compound & symmetry & theory & mean distance from P to its 8 nearest neighbours [Å] \\
\hline
Ba4Mg4AsP3O2 & Amm2 & hybrid DFT (HSE06) & 3.020 \\